Computed values

Compound  Space group  Case  Functional  Remark  ΔE$_{f}$ [eV]
In5Al3N8  Pm  neutral In vacancy (site 2 of 4), 32-atom cell, from the pure elements  HSE06  -  6.34
K3NaP2O6F2  P-3m1  neutral Li interstitial, 28-atom cell, from the pure elements  r²SCAN+D3(BJ)  -  2.12
Sr$_{2}$PtZn$_{3}$Ge$_{4}$  P$\bar{4}$m2  $\mathrm{Ge_{Zn}}^{0}$ (5-fold site), 30-atom host supercell, chemical potentials taken from the elemental phases  HSE06  doubtful: it includes the strain energy of another functional's geometry  0.40
SnSi$_{4}$C$_{3}$Ge$_{2}$  P3m1  $\mathrm{Si_{C}}^{0}$ (next to 3 Si and 1 Sn), 30-atom host supercell, chemical potentials taken from the elemental phases  PBEsol  -  -1.04
Zn$_{3}$S$_{2}$Te  Imm2  $\mathrm{Te_{S}}^{0}$, 30-atom host supercell, chemical potentials taken from the elemental phases  r2SCAN  -  1.05
isokite (CaMgPO$_{4}$F)  -  $\mathrm{V_{P}}^{0}$, 48-atom host supercell, chemical potentials taken from the elemental phases  PET-OMat-S+D3(BJ) (machine-learned potential)  -  12.77
La$_{5}$Sn$_{3}$Br  P6$_{3}$/mcm  $\mathrm{Sn_{Br}}^{0}$, 36-atom host supercell, chemical potentials taken from the elemental phases  r2SCAN  -  2.97
Ti$_{3}$GaC  Cmmm  $\mathrm{Ga_{i}}^{0}$, 30-atom host supercell, chemical potentials taken from the elemental phases  BEEF-vdW  doubtful: it includes the strain energy of another functional's geometry  1.61
LaY$_{2}$ScP$_{4}$  P2/m  $\mathrm{V_{Sc}}^{0}$, 32-atom host supercell, chemical potentials taken from the elemental phases  BEEF-vdW  doubtful: it includes the strain energy of another functional's geometry  6.21
Hf3ZrSe6Te2  P2/m  neutral Hf-on-Te antisite, 24-atom cell, from the pure elements  PET-OMat-S (machine-learned potential)  doubtful: it includes the strain energy of another functional's geometry  2.89
InGa$_{3}$P$_{2}$Sb$_{2}$  R3m  $\mathrm{Ga_{P}}^{0}$ (site 2 of 2), 32-atom host supercell, chemical potentials taken from the elemental phases  MACE-MPA-0 (machine-learned potential)  -  1.08
Y$_{3}$Pt$_{2}$Au$_{3}$  P31m  $\mathrm{Pt_{Au}}^{0}$, 24-atom host supercell, chemical potentials taken from the elemental phases  OFR2  doubtful: it includes the strain energy of another functional's geometry  -0.33